{"compound": "monoclinic HfO2", "space_group": "#14", "system": "Sr_Hf defect, net spin 0 μB at charge 0 and 1 μB at charge -1, in a metastable form at charge -1", "method": "DD-r2SCAN", "remark": "one charge is never the lowest (negative U); the host also self-traps holes; such values missed their lab check", "vertical photoionisation energy for hole release from charge state 0 [eV]": 6.27}